First-principles data

dissociation of adsorbed HCOOH into adsorbed CHOH and O on Ru(10-15) at an EtCp precoverage of 1.8 nm⁻², periodic surface cell of 1.69 square nanometres | RPBE//rev-vdW-DF2 (remark: any barrier to entering the layer is left out) | energy of the activated complex relative to the reactant in the gas phase: 0.64 eV
the reaction HCOOH* → COOH* + H* on Rh(211) precovered with 9.4 CO per nm², 1.07 nm² cell | rev-vdW-DF2 (remark: this method missed its lab check on clean surfaces' barriers; the barrier may be too high, as the path starts above the reactants' lowest state; any barrier to entering the layer is left out) | energy of the activated complex relative to the reactant in the gas phase: 0.22 eV
reaction HCOOH* → HCO* + OH* on Ir(111) precovered with 1.9 (MeCp) per nm², periodic surface cell of 1.61 square nanometres | rev-vdW-DF2 (remark: this method missed its lab check on clean surfaces' barriers; any barrier to entering the layer is left out) | energy of the activated complex relative to the reactant in the gas phase: -0.30 eV